First-principles data

Ir3Ru2Sb5Te5 (Pc, no. 7) / r2SCAN+rVV10 / formation energy per atom -0.4 eV per atom
Cs2La2Te3 (R-3m, no. 166) / vdW-DF-cx / formation energy per atom -1.3 eV per atom
N16Zr15 (Pmma, no. 51) / DFT (r2SCAN) / formation energy per atom -1.9 eV per atom
CsGaTa13Te4 (Pmmm, no. 47) / DFT (r2SCAN) / formation energy per atom -0.2 eV per atom
Cs2NaVTe4 (Fddd) / r2SCAN+rVV10 / formation energy per atom -0.9 eV per atom
AsC2HfTi2 (P63/mmc, no. 194) / DFT (r2SCAN) / formation energy per atom -1.1 eV per atom
Bi4CsNi4Te2Y5 (P3m1, no. 156) / r2SCAN+rVV10 / formation energy per atom -1.0 eV per atom
LaCdPTe (P3m1) / DFT (r2SCAN) / formation energy per atom -1.1 eV per atom
AlH3Mo3N8OSi2 (Cm, no. 8) / r2SCAN+D4 / formation energy per atom -1.1 eV per atom
Ag5Au2In5O48S12 (P-1, no. 2) / hybrid DFT (HSE06) / formation energy per atom -1.3 eV per atom
B3IrSm2 (P6/mmm, no. 191) / DFT (r2SCAN) / formation energy per atom -0.5 eV per atom
Cr3Fe2O12 (Pbcn, no. 60) / r2SCAN+U+rVV10 / formation energy per atom -1.6 eV per atom
F8Ge2Hf (C2/m, no. 12) / r2SCAN+rVV10 / formation energy per atom -3.0 eV per atom
chromium tantalate (P2/c, no. 13) / DFT (r2SCAN) / formation energy per atom -2.8 eV per atom
ClF2Pr (P21/m, no. 11) / DFT (r2SCAN) / formation energy per atom -3.8 eV per atom
LiAgF4 (C2/c) / r2SCAN+rVV10 / formation energy per atom -1.9 eV per atom
Nb7CuB16 (P6/mmm), no spin / DFT (r2SCAN) / formation energy per atom -0.6 eV per atom
HoNaO6Ti2 (Pm, no. 6), no spin / DFT (r2SCAN) / formation energy per atom -3.3 eV per atom
Gd3Mg2Si3O11N (F222) / DFT (r2SCAN) / formation energy per atom -3.2 eV per atom
Au2Bi3NiTl3 (P-62m, no. 189) / DFT (PBEsol) / formation energy per atom 0.0 eV per atom
C6Mg2Ta5 (R-3m, no. 166) / DFT (r2SCAN) / formation energy per atom -0.5 eV per atom
N2O3Zr3 (Cmc21, no. 36) / DFT (r2SCAN) / formation energy per atom -2.9 eV per atom
C2Tc3 (R-3m, no. 166) / DFT (r2SCAN) / formation energy per atom 0.0 eV per atom
S3Sn4Te (R3, no. 146) / r2SCAN+rVV10 / formation energy per atom -0.4 eV per atom
BeWN2 (R3m) / DFT (r2SCAN) / formation energy per atom -0.9 eV per atom
BaN9W6 (P-62m, no. 189) / DFT (r2SCAN) / formation energy per atom -0.7 eV per atom
B4HfNb3Re2 (Amm2, no. 38) / DFT (r2SCAN) / formation energy per atom -0.8 eV per atom
BiAlO3 (R-3) / r2SCAN+rVV10 / formation energy per atom -2.3 eV per atom
BaGeLiNaO4 (I-4, no. 82) / hybrid DFT (HSE06) / formation energy per atom -2.2 eV per atom
AlCuSe4Zn2 (I-42m, no. 121) / DFT (r2SCAN) / formation energy per atom -0.8 eV per atom
Ba3Cu2InO5ScTe2 (C2/m, no. 12) / hybrid DFT (HSE06) / formation energy per atom -2.1 eV per atom
Ag2CdGeS4 (I-4, no. 82) / r2SCAN+rVV10 / formation energy per atom -0.4 eV per atom